Computed values

At the HSE06 level, BiNa4Se8Sm3 in R-3m (remark: 4f levels left out) shows a calculated band gap of 2.76 eV.
At the r2SCAN level, Co2LaSi4Y in Amm2 shows a calculated band gap of 0.00 eV.
At the HSE06 level, As2CaPb2 in R-3m shows a calculated band gap of 0.00 eV.
According to r2SCAN, Ga2LaNi5 in Immm has a calculated band gap of 0.00 eV.
According to HSE06, CaO4S in I41/amd has a calculated band gap of 8.03 eV.
At the HSE06 level, Br2CdF2Tl2 in I4/mmm shows a calculated band gap of 2.96 eV.
According to HSE06, Na3NpZr2N6 in C2/m has a calculated band gap of 1.96 eV.
At the HSE06 level, C4H4Li2O6 in C2221 shows a calculated band gap of 6.24 eV.
At the HSE06 level, C4Mn3O12Pb in R32 shows a calculated band gap of 5.02 eV.
According to HSE06, Dy6IrO12 in R-3 (remark: 4f levels left out) has a calculated band gap of 2.10 eV.
At the HSE06 level, Au5Sb in P4/mmm shows a calculated band gap of 0.00 eV.
According to HSE06, Cd3Ga2Te6 in C2 has a calculated band gap of 1.54 eV.
At the r2SCAN level, Al8Sr3Zn3 in Immm shows a calculated band gap of 0.00 eV.
At the HSE06 level, C2H4N8O6 in P-1 shows a calculated band gap of 4.31 eV.
At the HSE06 level, EuGdLiS3 in C2/m shows a calculated band gap of 0.79 eV.
According to r2SCAN, Hf2Ni5Cu2 in C2/m has a calculated band gap of 0.00 eV.
According to HSE06, Cu2O24P6TiV3 in P1 has a calculated band gap of 0.53 eV.
At the HSE06 level, AgS4UY in Imma shows a calculated band gap of 1.84 eV.
At the HSE06 level, Sr3RhBi in C2/m shows a calculated band gap of 0.00 eV.
According to r2SCAN, LiO3SrTl in P21/m has a calculated band gap of 1.69 eV.
At the r2SCAN+U level, Ag2Cl8Cs3Pu in C2/m shows a calculated band gap of 1.92 eV.
At the HSE06 level, C6H4Cl2N2O2 in P21/c shows a calculated band gap of 2.49 eV.
According to HSE06, O6RbTaTe in Imma has a calculated band gap of 4.11 eV.
According to r2SCAN+rVV10, C13H19NO2 in Cc has a calculated band gap of 4.03 eV.